Calculated properties

TiTaWMo in Cmm2, #35, (010) biaxial strain, ε = -1.6% by LDA → density of states within about 0.2 eV of the Fermi level 1.017 states/eV per atom, energy relative to the unstrained cell 8.525 meV/atom, mean in-plane stress, positive in tension -5.317 GPa
TaMoS4 in P-6m2, #187, external pressure of 6 GPa by LDA → density of states within about 0.2 eV of the Fermi level 0.396 states/eV per atom
MgAl in R-3m, #166, uniaxial strain ∥ [1-100]: -3%, transverse dimensions constant by PBE → density of states within about 0.2 eV of the Fermi level 0.396 states/eV per atom, mean Fermi velocity 12.33 10⁵ m/s, energy relative to the unstrained cell 5.171 meV/atom, uniaxial stress, positive in tension -2.981 GPa
LaRhAs in I41md, +3% uniaxial strain along [110], other dimensions held by PW91 → density of states within about 0.2 eV of the Fermi level 0.580 states/eV per atom
CsCl-type CaCd by r2SCAN → density of states within about 0.2 eV of the Fermi level 0.652 states/eV per atom, mean Fermi velocity 7.221 10⁵ m/s
HfNaTeSe in R3m, #160, external pressure of 8 GPa by PBEsol → density of states within about 0.2 eV of the Fermi level 0.402 states/eV per atom, mean Fermi velocity 5.270 10⁵ m/s
ScHf5 in P-62m, #189, external pressure of 4 GPa by PBE → density of states within about 0.2 eV of the Fermi level 0.635 states/eV per atom
Ca2InSb in Amm2, #38 by PBEsol → density of states within about 0.2 eV of the Fermi level 0.677 states/eV per atom, mean Fermi velocity 3.645 10⁵ m/s
Be2Ir4GaAl in R-3m, #166, +1.6% biaxial (0001) strain at constant perpendicular cell length by LAK → density of states within about 0.2 eV of the Fermi level 0.225 states/eV per atom
HfTiCSi in Pmn21, +1.2% biaxial strain in the (001) plane by PBEsol → density of states within about 0.2 eV of the Fermi level 0.362 states/eV per atom, energy relative to the unstrained cell 4.578 meV/atom, mean in-plane stress, positive in tension 4.509 GPa
CrTiCN in R3m, #160 by revPBE (remark: not the ground state) → density of states within about 0.2 eV of the Fermi level 0.664 states/eV per atom, mean Fermi velocity 2.694 10⁵ m/s, spin polarisation near the Fermi level 43.29 %, largest spin moment on one atom 1.819 μB
AgIn in Pm-3m, #221 by PBE → density of states within about 0.2 eV of the Fermi level 0.406 states/eV per atom, mean Fermi velocity 11.78 10⁵ m/s, elastic constant C11 48.12 GPa, elastic constant C12 60.18 GPa, elastic constant C44 0.15 GPa